Calculated properties

Bi₂Sb₄SeTe₈ in Cm, monoclinic, +3.6% equibiaxial strain in (001), other strain components zero | HSE06+D3 | calculated band gap: 0.59 eV
YSc6InN8 in C2/m | PBE0 | calculated band gap: 2.14 eV
NbPd₂ in Immm, orthorhombic, uniaxial strain ∥ [100]: +2% | PBEsol+DMFT | calculated band gap: 0.00 eV
NbNiMo₄ in Cmmm, orthorhombic | DFT-HSE06 | calculated band gap: 0.00 eV
Zn₃PbCd₆S₂Te₈ in P1, triclinic | DFT-PBEsol | calculated band gap: 0.64 eV
BeAs₂ in C2/c, monoclinic, biaxial ε∥ = -0.8%, (001) plane | DFT-HSE06 | calculated band gap: 0.99 eV
CaAuAs in P6̄m2, hexagonal | DFT-HSE06 | calculated band gap: 0.00 eV
YAlGeO₅ in Pbam, orthorhombic, biaxial ε∥ = +3%, (010) plane | MS2 | calculated band gap: 4.23 eV
Rb2Si2Se5 in C2/c | BEEF-vdW | calculated band gap: 2.54 eV
AlBN2 in Pmm2, at 8 GPa | revTPSS | calculated band gap: 2.55 eV
NiIr₂Si₂ in P3̄m1, trigonal, cell parameters taken from RuIr₂Si₂ | DFT-HSE06 | calculated band gap: 0.00 eV
W₃ZrS₇Te in P3m1, trigonal, P = 2 GPa | rev-vdW-DF2 | calculated band gap: 0.00 eV
In₂B₂N₃As in R3m, rhombohedral | DFT-HSE06 | calculated band gap: 0.00 eV
K₃MoTe₄ in I4̄3m, cubic | PBEsol+DMFT | calculated band gap: 0.00 eV
Mn₂CrTe₆ in C2/m, monoclinic, cell parameters taken from V₂CrTe₆ | DFT-HSE06 | calculated band gap: 0.00 eV
B8P6SbAs in Amm2, -3.6% uniaxial strain along [001], other dimensions held | GW (G₀W₀@r²SCAN) | calculated band gap: 1.36 eV